DFT results

crystal, symmetry, case, theory, remark, result
"TS2 of the aqueous Si(OSiH3)F2-OSiH3 + H2O reaction (Si–O cleavage, cluster model of SiO2)", -, "4 further explicit waters, in pure water, associative path; at this point: H transfer", ωB97M-V/SMD//B3LYP-D4, -, Si-O WBO (bond to leaving group) 0.70; IAO net charge q(Si) of the central atom 1.95 e; partial charge on the leaving oxygen from intrinsic atomic orbital analysis -1.01 e
third intermediate in the aqueous cleavage of the Si-N bond of Si(NH2)2-NH in the ring Si(NH2)2NH(SiH2NH)3 (a cluster model of silicon nitride) by water, -, "3 further explicit waters, in pure water, associative path; at this point: adduct", ωB97M-V/SMD//B3LYP-D4, -, Si-N WBO (bond to leaving group) 0.37; IAO net charge q(Si) of the central atom 1.71 e; partial charge on the leaving nitrogen from intrinsic atomic orbital analysis -0.94 e; Wiberg index of the Si–O bond just formed 0.87
4H-SiC, P6_3mc, "Ru interstitial defect (Ru_i), 4H polytype, charge -1, spin 1/2, about C1 symmetry, nucleus: C with 4 Si at 1.80 to 2.02 Å and 1 Ru at 2.17 Å, 2.17 Å from the atom with the most spin", PBEsol on HSE06 geometries, -, ¹³C isotropic hyperfine parameter a_iso 1.69 MHz; b(¹³C) (where A∥ = a + 2b) 4.30 MHz; integrated spin magnetization in the atom's Voronoi volume 0.048 electrons
bare InAs(110), -, "recoil ejection of As from the surface, kick along the outward normal to the As atom, which has 3 As-In bonds to the surface and is outermost, 1.57 nm² cell at 0 K, one trajectory after a recoil of 6.863 eV", r²SCAN molecular dynamics, -, atomic-sphere-projected spin magnetic moment of the arsenic at 13.93 fs into the trajectory 0.00 Bohr magnetons; atomic-sphere-projected spin magnetic moment of the arsenic at 25.8 fs into the trajectory 0.00 Bohr magnetons; atomic-sphere-projected spin magnetic moment of the arsenic at 42.39 fs into the trajectory 0.32 Bohr magnetons; atomic-sphere-projected spin magnetic moment of the arsenic at 62.58 fs into the trajectory 0.90 Bohr magnetons; atomic-sphere-projected spin magnetic moment of the arsenic at 86.14 fs into the trajectory 1.05 Bohr magnetons; atomic-sphere-projected spin magnetic moment of the arsenic at 112.88 fs into the trajectory 1.12 Bohr magnetons
the reaction CO* → C* + O* on Si-terminated NbSi2(10-12) precovered with 13.7 Si per nm², -, 1.53 nm² cell, rev-vdW-DF2, this method missed its lab check on clean surfaces' barriers; the layer has a lower arrangement that the search missed; the surface itself rearranges, "reverse activation barrier from the separately adsorbed products 2.11 eV; TS energy vs. gas-phase reactant -0.32 eV; ETS(covered) − ETS(clean), both relative to the gas phase 0.05 eV"
amorphous Si44O66 cell representing SiOₓ at x = 1.5, -, one Ar atom, PBE0-D3(BJ) on r²SCAN+rVV10 geometries, "not checked against measurements; the glass is a bond-switching model; in some cells the top is approximate, as no saddle converged", "median percolation barrier for permeation through 5 glass cells, each measured from the free gas 1.40 eV; diffusion energy barrier ΔE_diff (top of the easiest pathway through the glass, with the lowest-energy site as zero), median value for 5 cells 1.58 eV"
isolated slab with 5 metal-atom layers built from bulk P21/c HfO2 in the (-111) orientation, -, with 6 adsorbed H2O per face in a 44 Å² surface unit cell, r²SCAN+rVV10, not checked against measurements; some molecules are loosely bound and turn easily; sensitive to the arrangement of H; the k-mesh can miss a band edge, E_vac − E_CBM(bulk) averaged over both faces 1.00 eV
"(Zn, Si)-codoped w-Al0.67Sc0.33N with Zn on 8.33% and Si on 8.33% of cation sites", -, "0 GPa, one Al24Sc16Si4Zn4N48 quasirandom supercell, lowest of the unconstrained ferroelectric switching paths found, 48 formula units", r2SCAN, not checked against measurements, barrier height for polarization switching 60.5 meV per formula unit
bare W(110), -, "C atom (bonded to H, 2 C and Ru; one of 2 alike) of intact adsorbed tricarbonyl(1,3-cyclohexadiene)ruthenium, coverage 0.88 per nm²", r²SCAN on r²SCAN+rVV10 geometries, "partly dissociated, with a bond stretched by over 18%", "Bader effective charge of carbon in the ground state -0.11 e; final-state partial charge on C from Bader analysis, including the charge of the core hole -1.20 e; ΔN_Bader of the adsorbate (core-hole state minus ground state, overestimates charge transfer) 0.88; max–min spread in initial-state C 1s chemical shifts among like atoms 0.14 eV"
bare GaAs(110), -, "Cl atom (in Cl3Ti; bonded to Ti; one of 3 alike) of the adsorbed product of the step TiCl4 → TiCl3* + Cl*, coverage 0.74 per nm²", r²SCAN ΔSCF on r²SCAN+rVV10 geometries, "not checked against measurements; the product may have lower forms; less sure, as electrons probably drifted into a level that the hole pulls down", "EB(Cl 2p3/2) − EB(Cl 2p3/2, Cl bonded to Ti in TiCl4 gas) -1.65 eV; final-state relaxation contribution to the Cl 2p3/2 chemical shift from chlorine bonded to titanium in the free TiCl4 molecule -1.97 eV"
F–Si(111) (one Si–F bond per top-layer atom), -, "C atom (bonded to H, N and C; one of 2 alike) of intact adsorbed pyridine, adsorbate coverage of 0.87 per nm²", r²SCAN ΔSCF on r²SCAN+rVV10 geometries, not checked against measurements; an idealized termination, "initial-state part of the C 1s shift (relative to C bonded to H, N and C in gaseous pyridine) 3.03 eV"
ZrSiO4, I41/amd, "N on O's site next to a vacancy of O, charge 0, spin 1/2, about Cs symmetry, nucleus: Zr with 1 N at 2.11 Å and 7 O at 2.14 to 2.34 Å, 3.55 Å from the atom with the most spin", r²SCAN on HSE06 geometries, this charge is never the stable one, e²qQ/h (⁹¹Zr) -31.5 MHz; integrated spin magnetization in the atom's Voronoi volume 0.027 electrons
"ZrO2 with the monoclinic P21/c structure, N incorporated on 3.12% of anion sites, O-site vacancies (1.56%) providing charge compensation", -, "coherent with the polar phase's (111) plane at 0% biaxial strain, in its own energetically preferred orientation, Zr32O61N2 simulation cell", PBEsol, not checked against measurements; the monoclinic phase is strongly distorted, film energy relative to the polar orthorhombic phase (Pca2_1) film 35.3 meV per formula unit
cubic CoSi, P2_13, "P hopping between interstitial positions, host Si pushed off its site and replaced by P in the relaxed initial state", r²SCAN+rVV10 on rescaled r²SCAN geometries, "not checked against measurements; the barrier for three-dimensional diffusion is at rougher settings; one hop wasn't confirmed by a DFT saddle, so a barrier may be higher; reaching this path from the most stable site may cost more", "Em (3D diffusion, without ZPE) 0.86 eV; activation energy for three-dimensional migration including r2SCAN zero-point energy 0.85 eV"
La/Ta co-doped orthorhombic Pbcn HfO2 with 6.25% La and 6.25% Ta on the cation sites, -, "polar-phase (001) in-plane lattice, ε∥ = -2%, this phase in its lowest-energy epitaxial orientation, single quasirandom Hf28La2Ta2O64 supercell", HSE06 on r²SCAN+rVV10 geometries, not checked against measurements, film energy relative to the polar orthorhombic phase (Pca2_1) film -50.2 meV per formula unit
gaseous InCl3(CO)⁻, -, "doublet, in loosely held pieces, anion of: carbonyltrichloroindium", ωB97X-D3(BJ), -, zero-point vibrational energy (ZPVE) 0.227 eV; lowest harmonic wavenumber ν̃_min 16 cm^-1; largest harmonic wavenumber 2220 cm^-1
amorphous In-Ga oxide (In:Ga = 1:5), -, "O atom (bonded to 1 In and 2 Ga; 2.31 Å from the defect) at an O vacancy holding two H (charge 0; as two H on metals; the missing O was bonded to 1 In and 2 Ga; nearest metals Ga at 2.0 Å, In at 2.0 Å, Ga at 2.4 Å, Ga at 3.0 Å and Ga at 3.2 Å)", HSE06 on r²SCAN geometries, such values missed their lab check; a learned potential made the glass, ¹⁷O NMR quadrupolar coupling parameter C_Q 5.38 MHz
H at a subsurface interstitial site of the Co/Si-terminated CoSi2(110) surface, -, "least strongly bound atom of the H adlayer (9.9 nm⁻², 8 per cell), lowest-energy site at a depth of up to 2.15 Å, other adatoms remaining on the surface", BEEF-vdW on rescaled rev-vdW-DF2 geometries, "the same calculation in rev-vdW-DF2 missed its lab check on pure metals; reference state: metastable, as a structure with another adatom moved lies lower", relative energy (on-surface hydrogen taken as zero) 1.24 eV
hexagonal BN, P6_3/mmc, "layered hexagonal, shear on the (0001) plane toward [1-100], all other stress components held at zero", r²SCAN+rVV10, -, deformation energy (1.4% strain in shear) 0.0 meV/atom; deformation energy (3.5% strain in shear) 0.2 meV/atom; deformation energy (5.2% strain in shear) 0.4 meV/atom; deformation energy (6.1% strain in shear) 0.6 meV/atom; deformation energy (7% strain in shear) 0.7 meV/atom; deformation energy (8.2% strain in shear) 1.0 meV/atom
(0001)-oriented wurtzite Al0.67Sc0.33N between short-circuited titanium-terminated TiN(111) electrodes, -, "8 cation planes thick, ordered alloy with zigzag chains of the rarer cation, rock-salt TiN strained to fit the film, single domain, with Ga in place of all the outermost cations at its top interface, polarized toward the top interface", RPBE on r²SCAN+rVV10 geometries, not checked against measurements; the electrode is strained by up to 5.6%; an interface reacted, out-of-plane internal field E_int in the film (positive if parallel to the polarization) 0.5 MV/cm
an extra F atom in amorphous WSi2, -, "in one cell, at the most stable site, with nearby atoms Si 1.68, Si 2.22, Si 2.74 Å away", r2SCAN, a learned potential made the glass, AIM charge of F -0.94 e; est. partial vol. of F 11.1 Å³; maximum atomic displacement in the host (occurring for Si) 0.92 Å
cubic Y2O3, Ia-3, "F on O's site next to Zr on Y's site, charge +1, spin 1/2, on the Y site with 6 O at a mean 2.28 Å, about C1 symmetry, nucleus: Y with 6 O at 2.25 to 2.34 Å, 3.48 Å from the atom with the most spin", HSE06, -, integrated spin magnetization in the atom's Voronoi volume 0.004 electrons; integrated s spin density inside the atomic PAW sphere 0.001 electrons; p-orbital spin population in the atom's PAW sphere 0.002 electrons; integrated d spin density inside the atomic PAW sphere 0.003 electrons; atomic f spin population ρf (PAW sphere) 0.001 electrons
Zr-doped rocksalt ZnO with Zr on 4.17% of cation sites and charge-compensating cation vacancies on 4.17%, -, "zero stress, one Zn44Zr2O48 special quasirandom structure (SQS)", r2SCAN, the same calculation in r2SCAN+rVV10 missed its lab check, ΔE vs. wurtzite (B4) 125.6 meV per formula unit
dissociation step Rh(CH2CHCH2)(CO)2(ad) → Rh(CH2CHCH2)(CO)(ad) + CO(ad) on Al/Rh-terminated RhAl(110) precovered with 15.8 × 10¹⁴ Rh atoms/cm², -, 1.01 nm² of surface per periodic cell, harmonic transition-state theory on r²SCAN+rVV10//rev-vdW-DF2, "the same calculation in rev-vdW-DF2 missed its lab check on clean surfaces' barriers; may be too fast, as any rise to the separated fragments isn't counted", common logarithm of the reaction probability per molecule striking the surface from the gas at 300 °C 0.0